First-principles data

| crystal | system | theory | remark | core-level In 3d5/2 binding-energy shift (relative to the substrate's own line) [eV] |
|---|---|---|---|---|
| pristine surface of amorphous InGaZnO$_{4}$ | In atom (in C6H15InN; bonded to 2 C and N, and to O of the surface) of reacted (3-dimethylaminopropyl)dimethylindium (split into C6H15InN (on O) and CH3 (on In)), coverage 0.86 per nm² | PBEsol ΔSCF on r2SCAN+rVV10 geometries | its lab check passed, but had no case like this; one small patch, and a learned potential made the glass; other products may be lower | 0.06 |